Simulation summary

Crystal & System & Theory & Remark & ν̃_harm [cm-1] \\
\hline
clean (2 × 1) Si(001) surface & band of the Ge-Si stretch of SiH bonded to two Cl and Ge (mixed with the skeletal bend at SiH bonded to two Cl and Ge; one mode per cell) at the reacting site after the step SiH2Cl2(g) → SiHCl2* + H* (at neighbouring atoms of two dimers in one row (bare Ge and bare Ge)), cell covering 2.4 square nanometres & GGA-PBEsol & the product may have lower forms & 341 \\